Calculated properties

* GeSi (#44), -1.6% (001) biaxial strain: HSE06 calculated direct band gap 1.068 eV, E_strain 6.428 meV/atom, average in-plane stress (tensile positive) -2.753 GPa
* C2Mg (#136), +0.5% (001) biaxial strain: M06-2X calculated direct band gap 6.762 eV